Simulation summary

According to r2SCAN meta-GGA, B_C in CaC6 [#194] (x_B = 2.08%) has a density of electronic states g(E) within roughly 0.4 eV on either side of the Fermi level of 0.186 states/eV per atom.